| Compound | System | Functional | Remark | ²⁹Si principal hyperfine coupling constant (smallest in magnitude) [MHz] | ²⁹Si hyperfine parameter A2 (principal values ordered by magnitude) [MHz] | ²⁹Si principal hyperfine coupling constant of largest magnitude [MHz] |
|---|---|---|---|---|---|---|
| diamond cubic Si | Ga(Si)-V(Si) associate, charge 0, spin 1/2, about Cs symmetry, nucleus: Si with 3 Si at 2.34 to 2.35 Å, with the most spin | HSE06 | the isotropic part lacks core polarization | -251 | -252 | -417 |